Calculated properties

## VSn3S6Se2 in Cm, neutral Sn vacancy (next to 4 S and 2 Se), 24-atom cell, from the pure elements
LDA results
remark: doubtful: it includes the strain energy of another functional's geometry
defect formation enthalpy ΔHf: 2.89 eV

## MnCu2SiS4 in No. 31, point defect V_{Mn}×, 32-atom supercell, elemental reference states
LDA results
remark: doubtful: it includes the strain energy of another functional's geometry
defect formation enthalpy ΔHf: 1.65 eV

## LuSi2NbO8 in No. 82, point defect V_{Lu}×, 60-atom supercell, elemental reference states
r2SCAN results
defect formation enthalpy ΔHf: 15.74 eV

## Ga5RhZr3 in No. 157, point defect Ga_{Zr}×, 27-atom supercell, elemental reference states
PET-OMAD-S (machine-learned potential) results
defect formation enthalpy ΔHf: 1.85 eV

## Ca2Pd3AuGa4 in P-4m2, neutral Pd vacancy (4-fold site), 30-atom cell, from the pure elements
PBEsol results
defect formation enthalpy ΔHf: 1.48 eV

## IrMoV14 in No. 123, point defect v_{V}× (site 5 of 5), 32-atom supercell, elemental reference states
r2SCAN+SOC results
remark: doubtful: it includes the strain energy of another functional's geometry
defect formation enthalpy ΔHf: 3.02 eV

## Ti3Sc in No. 59, point defect Sc_{Ti}× (site 1 of 2), 32-atom supercell, Ti-rich conditions
MACE-MPA-0 (machine-learned potential) results
defect formation enthalpy ΔHf: 0.05 eV

## vanadium(II) oxide in No. 129, point defect H_{i}×, 32-atom supercell, O-rich conditions
r2SCAN+D3(BJ)-ATM results
remark: doubtful: the cells may differ in a second way, such as a distortion that only some of them made, so their differences needn't come from the stated change
defect formation enthalpy ΔHf: 0.03 eV

## CuMn2Ge in No. 123, point defect H_{i}×, 32-atom supercell, elemental reference states
PET-OMat-S (machine-learned potential) results
defect formation enthalpy ΔHf: -0.15 eV

## Ni2TiHfGe4 in No. 99, point defect Ni_{Hf}×, 32-atom supercell, elemental reference states
MACE-MPA-0 (machine-learned potential) results
defect formation enthalpy ΔHf: 2.78 eV

## Zn3Cd3S4Te2 in No. 8, point defect Zn_{Cd}× (site 3 of 3), 36-atom supercell, elemental reference states
r2SCAN+D4+SOC results
remark: doubtful: it includes the strain energy of another functional's geometry
defect formation enthalpy ΔHf: -0.05 eV

## Al3Ga3Nb2 in No. 115, point defect Ga_{Nb}×, 32-atom supercell, elemental reference states
WC results
remark: doubtful: it includes the strain energy of another functional's geometry
defect formation enthalpy ΔHf: 2.99 eV

## Zn7NiCa2 in No. 115, point defect V_{Zn}× (site 1 of 5), 30-atom supercell, elemental reference states
SevenNet-l3i5 (machine-learned potential) results
defect formation enthalpy ΔHf: 0.25 eV

## Ti4GaC2S in P-6m2, neutral S vacancy, 32-atom cell, from the pure elements
PET-OMat-S (machine-learned potential) results
defect formation enthalpy ΔHf: 3.40 eV

## vacancy-ordered double perovskite rubidium hexaiodotellurate(IV) in No. 128, point defect V_{I}× (3-fold site), 36-atom supercell, elemental reference states
TM results
remark: doubtful: it includes the strain energy of another functional's geometry
defect formation enthalpy ΔHf: 1.43 eV

## Ru4VNb3 in No. 123, point defect v_{Nb}× (12-fold site), 32-atom supercell, elemental reference states
PBEsol results
defect formation enthalpy ΔHf: 2.03 eV

## Ni2LiP2 in No. 139, point defect V_{Ni}×, 25-atom supercell, elemental reference states
HSE06 results
remark: doubtful: it includes the strain energy of another functional's geometry
defect formation enthalpy ΔHf: 1.46 eV

## Nb4Sr3O12 in No. 204, point defect V_{Sr}×, 38-atom supercell, elemental reference states
HSE06 results
remark: doubtful: it includes the strain energy of another functional's geometry
defect formation enthalpy ΔHf: 3.20 eV

## BaCuN in P42/mmc, neutral Cu vacancy, 24-atom cell, from the pure elements
AM05 results
remark: doubtful: it includes the strain energy of another functional's geometry
defect formation enthalpy ΔHf: 1.00 eV

## Ti2FeIr in Fm-3m, neutral O interstitial, 32-atom cell, from the pure elements
r2SCAN results
defect formation enthalpy ΔHf: -2.52 eV

## BaSb in No. 189, point defect V_{Ba}× (site 2 of 2), 36-atom supercell, Ba-rich conditions
PBEsol results
defect formation enthalpy ΔHf: 3.98 eV

## CoCu3In6 in P3m1, neutral Cu interstitial, 30-atom cell, from the pure elements
HSE06 results
remark: doubtful: it includes the strain energy of another functional's geometry
defect formation enthalpy ΔHf: 0.69 eV

## ScAlCl$_{6}$ in #146, neutral chlorine on the aluminum site, 32-atom supercell, referenced to the pure elements
rev-vdW-DF2 results
defect formation enthalpy ΔHf: 8.39 eV

## Al2Cu3Y in No. 191, point defect Al_{Cu}×, 54-atom supercell, elemental reference states
r2SCAN results
defect formation enthalpy ΔHf: -0.25 eV